| formula | space group | method | theoretical band gap [eV] |
|---|---|---|---|
| monoclinic C<sub>5</sub>H<sub>3</sub>BrN<sub>2</sub>S | P2<sub>1</sub>/c, no. 14 | DFT-HSE06 | 4.23 |
| Cs2SrPa2S7 | I4/mmm | r2SCAN+rVV10 | 1.61 |
| monoclinic BaSn<sub>2</sub>O<sub>3</sub> | C2, no. 5 | DFT-HSE06 | 2.44 |
| monoclinic Tl<sub>2</sub>Ag<sub>2</sub>PtO<sub>6</sub> | C2/m, no. 12 | DFT-r2SCAN | 0.58 |